amorphous InGaZnO₄ generated with a cooling rate of 3 K/ps, In atom (bonded to 6 O at 2.13 to 2.36 Å), defect-free, quenched sample 4 | HSE06 on r²SCAN geometries (remark: such values missed their lab check, which had only other elements; a learned potential made the glass) | quadrupole coupling constant C_Q of ¹¹⁵In: 258 MHz